Calculations on a H interstitial (H_{i}) in Ca2HfO4 [Pbam, no. 55] (at the defect's most favorable μ limit) with r2SCAN with HSE06 band edges yield a ΔH_f (E_F = E_VBM + E_g/2) of 1.08 eV.
Calculations on Nd replacing Zn (Nd_{Zn}) in MgZnS2 [Pmc21, no. 26] (at the defect's most favorable μ limit) with r2SCAN with HSE06 band edges (remark: further charges may be stable) yield a ΔH_f (E_F = E_VBM + E_g/2) of 0.99 eV.